a-GaZnO (Ga:Zn = 2:1), Ga atom (bonded to 4 O; 3.07 Å from the defect) (the higher in coupling of 2 such) at an O vacancy (charge +2; the missing O was bonded to 2 Ga and 1 Zn; nearest metals Ga at 1.8 Å, Zn at 2.3 Å, Ga at 2.4 Å, Ga at 3.1 Å and Ga at 3.1 Å)
functional: HSE06 on r²SCAN geometries
remark: such values missed their lab check; a learned potential made the glass; the sign means little, as η is near 1
gallium-71 quadrupolar coupling C_Q: -8.7 MHz

a-InGaO (In:Ga = 1:5), Ga atom (bonded to 4 O; 3.30 Å from the defect) at an O vacancy (charge +2; the missing O was bonded to 1 In and 2 Ga; nearest metals Ga at 1.9 Å, In at 2.2 Å, Ga at 2.3 Å, Ga at 3.2 Å and Ga at 3.3 Å)
functional: LAK on r²SCAN geometries
remark: such values missed their lab check; a learned potential made the glass
gallium-71 quadrupolar coupling C_Q: 11.4 MHz

am-Ga<sub>2</sub>O<sub>3</sub>, Ga atom (bonded to 4 O; 2.51 Å from the defect) at interstitial H (charge -1; as a hydroxyl; nearest metals Ga at 2.5 Å, Ga at 2.5 Å, Ga at 2.7 Å, Ga at 2.9 Å and Ga at 3.1 Å)
functional: DFT-r2SCAN
remark: such values missed their lab check; a learned potential made the glass; metals trap two of the electrons
gallium-71 quadrupolar coupling C_Q: 20.2 MHz
EFG asymmetry parameter η: 0.69

amorphous 1:4:1 indium-gallium-zinc oxide, Ga atom (bonded to 4 O at 1.82 to 1.87 Å), melt-quench model no. 3, without defects
functional: LAK on r²SCAN geometries
remark: such values missed their lab check; a learned potential made the glass
gallium-71 quadrupolar coupling C_Q: 16.0 MHz

am-InGaZnO<sub>4</sub>, Ga atom (bonded to 4 O; 2.80 Å from the defect) at an O vacancy holding one H (charge -1; as H on metal; the missing O was bonded to 1 In, 2 Ga and 1 Zn; nearest metals Ga at 1.5 Å, Zn at 1.7 Å, In at 2.4 Å, Ga at 2.5 Å and Ga at 2.9 Å)
functional: HSE06 on r²SCAN geometries
remark: such values missed their lab check; a learned potential made the glass; it may ionize in a larger cell; metals trap two of the electrons, and in HSE06 such forms are almost never as stable as charge +1
gallium-71 quadrupolar coupling C_Q: -13.8 MHz

amorphous In-Ga-Zn oxide (In:Ga:Zn = 2:1:2), Ga atom (bonded to 4 O; 3.62 Å from the defect) at an O vacancy with one H 2.2 Å away (charge -1; as H on metal; the missing O was bonded to 2 In and 1 Zn; the metals nearest to the vacant site are Zn at 1.7 Å, In at 2.0 Å, In at 2.4 Å, Zn at 2.9 Å and Ga at 3.5 Å)
functional: DFT-r2SCAN
remark: such values missed their lab check; a learned potential made the glass; metals trap two of the electrons, and in HSE06 such forms are almost never as stable as charge +1
gallium-71 quadrupolar coupling C_Q: -17.9 MHz
EFG asymmetry parameter η: 0.78

a-GaZnO (Ga:Zn = 1:1), Ga atom (bonded to 4 O; 2.02 Å from the defect) at an O vacancy holding one H (charge +1; as H on metal; the missing O was bonded to 2 Ga and 1 Zn; nearest metals Ga at 1.6 Å, Ga at 2.0 Å, Zn at 2.5 Å, Zn at 3.1 Å and Zn at 3.3 Å)
functional: HSE06 on r²SCAN geometries
remark: such values missed their lab check; a learned potential made the glass
gallium-71 quadrupolar coupling C_Q: 33.4 MHz

a-GaZnO (Ga:Zn = 1:5), Ga atom (bonded to 4 O; to 5 O without the defect; 2.38 Å from the defect) at an O vacancy (charge +2; the missing O was bonded to 1 Ga and 2 Zn; nearest metals Ga at 2.4 Å, Zn at 2.7 Å, Zn at 2.7 Å, Zn at 2.7 Å and Zn at 2.8 Å)
functional: HSE06 on r²SCAN geometries
remark: such values missed their lab check; a learned potential made the glass
gallium-71 quadrupolar coupling C_Q: 20.4 MHz